{"formula": "rhombohedral PtCo₂NiSi₈", "sg": "#160", "xc": "SevenNet-l3i5 (machine-learned potential)", "elastic stiffness constant C44 [GPa]": 28.11, "Voigt-Reuss-Hill Poisson ratio ν_VRH": 0.413, "polycrystalline P-wave velocity [km/s]": 5.684, "aggregate shear-wave velocity V_S [km/s]": 2.184, "Debye temperature derived from elastic moduli [K]": 308.6}
{"formula": "rhombohedral Y₆ScInN₈", "sg": "#166", "xc": "PET-OMat-S (machine-learned potential)", "elastic stiffness constant C44 [GPa]": 95.64, "Voigt-Reuss-Hill Poisson ratio ν_VRH": 0.230, "polycrystalline P-wave velocity [km/s]": 7.091, "aggregate shear-wave velocity V_S [km/s]": 4.199, "Debye temperature derived from elastic moduli [K]": 573.1}